{"formula": "bare Rh(111)", "case": "C atom (bonded to 3 H and N; one of 6 alike) of intact adsorbed ZrCp(NMe2)3, coverage 1.01 per nm²", "xc": "r²SCAN ΔSCF on r²SCAN+rVV10 geometries", "remark": "its lab check passed, but had no case like this", "Fermi-referenced C 1s XPS binding energy calibrated to a single measured peak [eV]": 285.45}